Computed values

a mean-field microkinetic model on r2SCAN+rVV10//rev-vdW-DF2 (worse than guessing on published processes) gives thermal ALD of Mo on Mo(110) from Mo((CH3)3CN)2(N(CH3)2)2, then O2, then CH3OH (doses: 10 Pa for 2 s then 100 Pa for 10 s then 100 Pa for 10 s, with 5 s purges) (remark: this model missed its lab check; the model has no sink for the precursor's carbon, so any that stays limits growth; saturation is unsure, as dense layers rebuild the surface; no growth of Mo, with solid MoO2 favoured; that may be false, as this functional puts deposition too far uphill) a net number of Mo atoms deposited per unit area per cycle at 100 °C of 0.00 atoms/nm², a net number of Mo atoms deposited per unit area per cycle at 200 °C of 0.00 atoms/nm² and a net number of Mo atoms deposited per unit area per cycle at 300 °C of 0.00 atoms/nm².